We ran r²SCAN on ordered Hf₀.₅Zr₀.₅Ga₃ in P4/mmm and found that its ⟨ε2^inter⟩ (800–2500 nm) is 38.

When Ca3Pd2Ag7 in R-3m is calculated with r²SCAN, the spectral reflectance R(λ) at 450 nm is 51 %, the spectral reflectance R(λ) at 550 nm is 55 %, the spectral reflectance R(λ) at 633 nm is 70 % and the spectral reflectance R(λ) at 650 nm is 73 %.

We ran r²SCAN on Na₂ZrMo₃O₁₂ in C2/c and found that its Bader volume averaged over Na sites is 8.5 Å3, its Bader volume averaged over Zr sites is 9.9 Å3, its Bader volume averaged over Mo sites is 9.5 Å3 and its Bader volume averaged over O sites is 14.1 Å3.

We ran HSE on Sr₃Mn₂AmO₈ in Amm2 and found that its computed spin-resolved band gap (one channel) is 4.35 eV.

We ran r²SCAN on Ga₁₂Al₆Sn in R-3m and found that its plasma frequency is 6.20 eV, its Fermi-surface rms average of vF is 9.18 ×10⁵ m/s, its resistivity–mean free path product (ρλ) is 12.4 ×10⁻¹⁶ Ω m², its minimum plasma frequency is 6.13 eV, its ωp,max is 6.34 eV and its resistivity × MFP along the best axis is 11.8 ×10⁻¹⁶ Ω m².

When Ba₂B₂O₅ in P2₁/c is calculated with r²SCAN, the electron effective mass at 7° from the c axis is 0.50 m0, the electron mass in a direction 7° away from the perpendicular to the b–c plane is 0.55 m0 and the electron effective mass along b is 0.57 m0.

When RbUTaO₆ in Imma is calculated with r²SCAN, the average volume per atom is 17.4 Å3/atom.

When K₃SmAc₂Te₆ in C2/m is calculated with r²SCAN+rVV10 (remark: 4f levels left out), the computed band-gap energy is 1.92 eV.